crystal & symmetry & method & magnetic moment [μB/atom] \\
\hline
Ti2B3 & Cmcm & r2SCAN & 0.00 \\
MgTeF$_6$ & R$\bar{3}$ & r2SCAN & 0.00 \\